Calculated properties

| crystal | space group | theory | result |
|---|---|---|---|
| Sr2LaN2 | R-3m | r²SCAN+rVV10 | nearest neighbours (Sr–N) 2.58 Å; nearest neighbours (La–N) 2.65 Å |
| Sc2InP | R-3m | DFT (r2SCAN) | nearest neighbours (Sc–P) 2.58 Å; nearest neighbours (Sc–In) 3.13 Å |
| AlCr4S8 | F-43m | DFT (r2SCAN) | nearest neighbours (Al–S) 2.27 Å; nearest neighbours (Cr–S) 2.34 Å |
| HfVCAs | P63mc | DFT (r2SCAN) | nearest neighbours (V–C) 2.14 Å; nearest neighbours (Hf–C) 2.26 Å; nearest neighbours (V–As) 2.52 Å |
| FrPuSbO6 | C2/m | DFT (r2SCAN) | nearest neighbours (Pu–O) 1.96 Å; nearest neighbours (Sb–O) 1.96 Å; nearest neighbours (Fr–O) 3.26 Å |
| Cu5O4(PO4)2 | P-1 | DFT (r2SCAN) | nearest neighbours (P–O) 1.52 Å; nearest neighbours (Cu–O) 1.82 Å |
| Pd4Au3Ga | I4/mmm | DFT (r2SCAN) | nearest neighbours (Pd–Au) 2.70 Å; nearest neighbours (Pd–Ga) 2.70 Å |
| Zn2P3Cl | C2/c | DFT (r2SCAN) | nearest neighbours (P–P) 2.19 Å; nearest neighbours (Zn–P) 2.35 Å; nearest neighbours (Zn–Cl) 2.43 Å |
| Fe2RhCu | I4/mmm | DFT (r2SCAN) | nearest neighbours (Fe–Cu) 2.60 Å; nearest neighbours (Fe–Rh) 2.60 Å |
| MgIr4Al3 | P4/mmm | DFT (r2SCAN) | nearest neighbours (Ir–Al) 2.58 Å; nearest neighbours (Mg–Ir) 2.63 Å |
| Rb3K2PuO6 | C2/m | r²SCAN+U | nearest neighbours (Pu–O) 2.02 Å; nearest neighbours (K–O) 2.73 Å; nearest neighbours (Rb–O) 2.77 Å |
| CsSb4Cl13 | I-4 | r²SCAN+rVV10 | nearest neighbours (Sb–Cl) 2.38 Å; nearest neighbours (Cs–Cl) 3.42 Å |
| SrNi2Sn2O7 | I4/mmm | r²SCAN+U | nearest neighbours (Sn–O) 1.99 Å; nearest neighbours (Ni–O) 2.07 Å; nearest neighbours (Sr–O) 2.89 Å |
| Mg3PoO6 | R-3 | DFT (r2SCAN) | nearest neighbours (Mg–O) 2.03 Å; nearest neighbours (Po–O) 2.03 Å |
| Sr2MnGaS5 | P1 | DFT (r2SCAN) | nearest neighbours (Ga–S) 2.21 Å; nearest neighbours (Mn–S) 2.34 Å; nearest neighbours (Sr–S) 2.94 Å |
| Ca3Ir2Ga2 | Pbcm | DFT (r2SCAN) | nearest neighbours (Ir–Ga) 2.48 Å; nearest neighbours (Ca–Ga) 2.93 Å; nearest neighbours (Ca–Ir) 2.95 Å |